{"formula": "In5GaSb6", "sg": "Pmm2", "case": "Sn substituting for Sb (site 3 of 4), 1 in 12", "xc": "DFT-r2SCAN", "calculated HOMO-LUMO energy gap ΔEHL [eV]": 0.000}
{"formula": "Hg4SSe2Te", "sg": "No. 25", "xc": "DFT-PBEsol", "calculated HOMO-LUMO energy gap ΔEHL [eV]": 0.000}
{"formula": "cadmium diarsenide", "sg": "No. 98", "xc": "PBEsol+D3(BJ)", "calculated HOMO-LUMO energy gap ΔEHL [eV]": 0.168}
{"formula": "Sn2GeS3Se3", "sg": "P3m1", "case": "Cl substituting for Se (site 2 of 3), 1 in 12", "xc": "rVV10", "calculated HOMO-LUMO energy gap ΔEHL [eV]": 0.000}
{"formula": "stannic sulfide", "sg": "No. 141", "case": "iron incorporated on the tin sublattice (Fe_Sn), 1 out of 8", "xc": "DFT-r2SCAN", "calculated HOMO-LUMO energy gap ΔEHL [eV]": 0.535}
{"formula": "alpha-bismuth(I) iodide", "case": "tin incorporated on the bismuth sublattice (Sn_Bi) (site 2 of 4), 12.5% Sn substitution", "xc": "r2SCAN+D3(BJ)", "calculated HOMO-LUMO energy gap ΔEHL [eV]": 0.000}
{"formula": "Bi2Sb4S2Te7", "sg": "No. 156", "case": "selenium incorporated on the tellurium sublattice (Se_Te) (site 5 of 7), 1 out of 21", "xc": "SOGGA", "calculated HOMO-LUMO energy gap ΔEHL [eV]": 0.161}
{"formula": "MnLiCs2O4", "sg": "No. 36", "xc": "DFT-PBEsol", "calculated HOMO-LUMO energy gap ΔEHL [eV]": 1.281}